the reaction Al(C2H5)2* + CuCl* → Al(C2H5)2Cl* + Cu* on Al-terminated θ-CuAl2(001) by rev-vdW-DF2 -> dTS(Cu-Cl), breaking bond 3.70 Å, transition-state Al–Cl distance for the bond being formed 3.92 Å, imaginary frequency of the transition state (magnitude, rigid slab) 31 cm^-1, transition-state net Bader charge of the adsorbate -1.57 e, E_ZPE(TS) − E_ZPE(IS) 0.00 eV